Calculations on the F_O defect in a-Ga-Zn-O (Ga/Zn = 5/1) (charge -1, as a fluoride ion, with two electrons trapped near it, with F bonded to Ga at 1.99 Å, Ga at 2.02 Å) with r2SCAN (remark: a learned potential made the glass; the ion has left its site, so it's more like an interstitial near a neutral vacancy) yield a highest harmonic frequency from a partial Hessian of the defect atoms only of 399 1/cm and a Bader charge on that F atom of -0.81 e. Calculations on Cl interstitial in amorphous InGaZnO4 (cooling rate 3 K/ps) (charge -1, as a chloride ion, with Cl bonded to Zn at 2.41 Å, In at 2.58 Å) with r2SCAN (remark: a learned potential made the glass) yield a highest harmonic frequency from a partial Hessian of the defect atoms only of 244 1/cm and a Bader charge on that Cl atom of -0.64 e. Calculations on oxygen interstitial (O_i) in amorphous Ga2O3 (charge -2, as an oxide ion, with O bonded to Ga at 1.84 Å, Ga at 1.89 Å, Ga at 2.05 Å) with r2SCAN (remark: a learned potential made the glass) yield a highest harmonic frequency from a partial Hessian of the defect atoms only of 669 1/cm and a Bader charge on that O atom of -1.31 e. Calculations on the F_O defect in a-In-Zn-O (In/Zn = 5/1) (charge -1, as a fluoride ion, with two electrons trapped near it, with F bonded to Zn at 2.12 Å, Zn at 2.16 Å, In at 2.39 Å, In at 2.45 Å) with r2SCAN (remark: a learned potential made the glass; in a larger cell the conduction band may take its electrons) yield a highest harmonic frequency from a partial Hessian of the defect atoms only of 280 1/cm and a Bader charge on that F atom of -0.81 e. With r2SCAN, we obtain for a substitutional fluorine impurity (F_O) in amorphous In-Ga-Zn-O of composition In:Ga:Zn = 4:1:1 (charge +1, as a fluoride ion, with F bonded to Ga at 1.97 Å, Ga at 2.21 Å, In at 2.30 Å) (remark: a learned potential made the glass) a highest harmonic frequency from a partial Hessian of the defect atoms only of 351 1/cm and a Bader charge on that F atom of -0.80 e. Calculations on O interstitial in amorphous In-Ga-Zn-O (In:Ga:Zn = 1:4:1) (charge -2, as an oxide ion, with O bonded to Ga at 1.82 Å, Ga at 1.87 Å, In at 2.15 Å) with r2SCAN (remark: a learned potential made the glass) yield a highest harmonic frequency from a partial Hessian of the defect atoms only of 707 1/cm and a Bader charge on that O atom of -1.33 e. Calculations on interstitial O in amorphous In-Ga oxide (In:Ga = 1:5) (charge -2, as an oxide ion, with O bonded to Ga at 1.79 Å, In at 2.02 Å) with r2SCAN (remark: a learned potential made the glass) yield a highest harmonic frequency from a partial Hessian of the defect atoms only of 654 1/cm and a Bader charge on that O atom of -1.24 e. With r2SCAN, we obtain for one added water molecule (whole or as two hydroxyls) in amorphous In-Ga-Zn oxide (In:Ga:Zn = 1:1:2) (charge 0, as two hydroxyls, with O bonded to Ga at 1.88 Å, In at 2.18 Å, and O bonded to Zn at 1.99 Å, Ga at 2.06 Å, Zn at 2.09 Å) (remark: a learned potential made the glass) a highest harmonic frequency from a partial Hessian of the defect atoms only of 3312 1/cm and an average net Bader charge on that O of -1.30 e. Calculations on F on O's site in amorphous In-Ga-Zn oxide (In:Ga:Zn = 4:2:3) (charge +1, as a fluoride ion, with F bonded to Ga at 1.93 Å, Zn at 2.13 Å, Zn at 2.15 Å) with r2SCAN (remark: a learned potential made the glass) yield a highest harmonic frequency from a partial Hessian of the defect atoms only of 377 1/cm and a Bader charge on that F atom of -0.79 e. Calculations on F interstitial in amorphous In-Ga-Zn-O (In:Ga:Zn = 5:1:6) (charge: -1, species: fluoride, F neighbors: In 2.09 Å, Zn 2.09 Å) with r2SCAN (remark: a learned potential made the glass) yield a highest harmonic frequency from a partial Hessian of the defect atoms only of 432 1/cm and a Bader charge on that F atom of -0.80 e. With r2SCAN, we obtain for interstitial F in amorphous In-Ga-Zn oxide (In:Ga:Zn = 2:2:1) (charge -1, as a fluoride ion, with F bonded to In at 2.19 Å, Ga at 2.21 Å, In at 2.21 Å) (remark: a learned potential made the glass) a highest harmonic frequency from a partial Hessian of the defect atoms only of 393 1/cm and a Bader charge on that F atom of -0.81 e. With r2SCAN, we obtain for nitrogen substituting for oxygen in amorphous In2O3 (charge -1, as a nitride ion, with N bonded to In at 2.11 Å, In at 2.11 Å, In at 2.20 Å, In at 2.21 Å) (remark: a learned potential made the glass) a highest harmonic frequency from a partial Hessian of the defect atoms only of 657 1/cm and a Bader charge on that N atom of -1.51 e. Calculations on incorporated water (one molecule, as H2O or two hydroxyls) in amorphous In-Ga-Zn-O with [In]:[Ga]:[Zn] = 5:1:3 (charge 0, as two hydroxyls, with O bonded to In at 2.09 Å, In at 2.21 Å, and O bonded to Zn at 2.06 Å, In at 2.16 Å, In at 2.45 Å) with r2SCAN (remark: a learned potential made the glass) yield a highest harmonic frequency from a partial Hessian of the defect atoms only of 3673 1/cm and an average net Bader charge on that O of -1.27 e. Calculations on a substitutional chlorine impurity (Cl_O) in amorphous In-Ga-Zn-O of composition In:Ga:Zn = 1:3:6 (charge +1, as a chloride ion, with Cl bonded to Ga at 2.30 Å, Zn at 2.57 Å, In at 2.74 Å) with r2SCAN (remark: a learned potential made the glass) yield a highest harmonic frequency from a partial Hessian of the defect atoms only of 251 1/cm and a Bader charge on that Cl atom of -0.63 e. With r2SCAN, we obtain for a substitutional fluorine impurity (F_O) in amorphous In-Ga-Zn-O of composition In:Ga:Zn = 10:1:1 (defect charge +1, fluoride anion with In–F bonds of 2.25 Å, 2.29 Å and 2.31 Å) (remark: a learned potential made the glass) a highest harmonic frequency from a partial Hessian of the defect atoms only of 343 1/cm and a Bader charge on that F atom of -0.80 e. With r2SCAN, we obtain for a substitutional nitrogen impurity (N_O) in amorphous In-Ga-Zn-O of composition In:Ga:Zn = 2:1:2 (net defect charge -1, nitrogen as nitride, bound to gallium at 1.90 Å and to three zinc atoms at 1.92, 1.97 and 1.97 Å) (remark: a learned potential made the glass) a highest harmonic frequency from a partial Hessian of the defect atoms only of 680 1/cm and a Bader charge on that N atom of -1.51 e. Calculations on F on O's site in amorphous Ga-Zn oxide (Ga:Zn = 1:5) (charge +1, as a fluoride ion, with F bonded to Zn at 1.95 Å, Zn at 1.97 Å) with r2SCAN (remark: a learned potential made the glass) yield a highest harmonic frequency from a partial Hessian of the defect atoms only of 384 1/cm and a Bader charge on that F atom of -0.79 e. With r2SCAN, we obtain for O interstitial in amorphous In-Ga-Zn-O (In:Ga:Zn = 2:3:1) (charge -2, as an oxide ion, with O bonded to Ga at 1.94 Å, Ga at 2.02 Å, In at 2.11 Å, Zn at 2.16 Å) (remark: a learned potential made the glass) a highest harmonic frequency from a partial Hessian of the defect atoms only of 576 1/cm and a Bader charge on that O atom of -1.31 e. Calculations on the F_O defect in a-In-Ga-O (In/Ga = 3/1) (+1 charge state, F as fluoride coordinated to two In atoms at 2.21 and 2.27 Å) with r2SCAN (remark: a learned potential made the glass) yield a highest harmonic frequency from a partial Hessian of the defect atoms only of 323 1/cm and a Bader charge on that F atom of -0.81 e. Calculations on the F_O defect in a-In-Ga-O (In/Ga = 2/1) (charge -1, as a fluoride ion, with two electrons trapped near it, with F bonded to In at 2.12 Å, In at 2.25 Å, In at 2.30 Å) with r2SCAN (remark: a learned potential made the glass) yield a highest harmonic frequency from a partial Hessian of the defect atoms only of 417 1/cm and a Bader charge on that F atom of -0.80 e. With r2SCAN, we obtain for the Cl_O defect in a-In-Ga-O (In/Ga = 1/2) (charge +1, as a chloride ion, with Cl bonded to Ga at 2.20 Å, In at 2.81 Å) (remark: a learned potential made the glass) a highest harmonic frequency from a partial Hessian of the defect atoms only of 320 1/cm and a Bader charge on that Cl atom of -0.62 e. With r2SCAN, we obtain for F on O's site in amorphous Ga-Zn oxide (Ga:Zn = 1:1) (charge +1, as a fluoride ion, with F bonded to Ga at 1.91 Å, Zn at 2.00 Å, Ga at 2.34 Å) (remark: a learned potential made the glass) a highest harmonic frequency from a partial Hessian of the defect atoms only of 476 1/cm and a Bader charge on that F atom of -0.80 e. Calculations on N on O's site in amorphous In-Ga-Zn oxide (In:Ga:Zn = 1:1:4) (charge -1, as a nitride ion, with N bonded to Ga at 1.89 Å, Zn at 1.99 Å, Zn at 2.06 Å, In at 2.10 Å) with r2SCAN (remark: a learned potential made the glass) yield a highest harmonic frequency from a partial Hessian of the defect atoms only of 673 1/cm and a Bader charge on that N atom of -1.54 e. With r2SCAN, we obtain for O interstitial in amorphous In-Ga-Zn-O (In:Ga:Zn = 3:2:1) (charge -2, as an oxide ion, with O bonded to Ga at 1.91 Å, In at 2.11 Å, In at 2.18 Å) (remark: a learned potential made the glass) a highest harmonic frequency from a partial Hessian of the defect atoms only of 541 1/cm and a Bader charge on that O atom of -1.32 e.